According to HSE06@PBE, YGaAl$_{2}$N$_{4}$ (space group P$\bar{4}$2m) has a calculated direct band gap of 3.797 eV.
According to PET-OMat-S (machine-learned potential), ordered Sn$_{0.5}$Ge$_{0.5}$N (space group R3m) has an average volume per atom of 17.7 Å^3/atom.
At the GGA-PBEsol level, CuNi$_{3}$In$_{2}$ (space group P$\bar{6}$m2) (under biaxial strain of -0.5% in the (0001) plane) shows a lattice parameter along the a axis of 5.060 Å, a c of 4.135 Å, a density of 8.499 g/cm³, a mean nearest-neighbour distance of 2.481 Å, a shortest bond length from In to its first coordination sphere of 2.531 Å and a longest In bond length in the first coordination shell of 2.565 Å.
According to r2SCAN meta-GGA, Ti2SiGeO8 (space group Immm) (+0.5% biaxial strain in the (001) plane) has an average volume per atom of 9.6 Å^3/atom.
At the GGA-PBEsol level, Cd2SnZnO4 (space group Amm2) (remark: doubtful: the gap is so narrow that the bands may be inverted) shows a harmonic average of the effective mass of holes over crystal directions of 0.552 m_0.
According to DFT-LDA, Ba2ZrTiO6 (space group Fm-3m) (at 10 GPa) has an average volume per atom of 12.6 Å^3/atom.
At the GGA-PBEsol level, Pt$_{6}$AgIn (space group P4/mmm) (under biaxial strain of -2% in the (110) plane) shows an average volume per atom of 15.4 Å^3/atom.
According to optB88-vdW, corundum-type Mg$_{4}$Ta$_{2}$O$_{9}$ (space group P$\bar{3}$c1) (under biaxial strain of +1.2% in the (11$\bar{2}$0) plane) has a calculated direct band gap of 4.360 eV.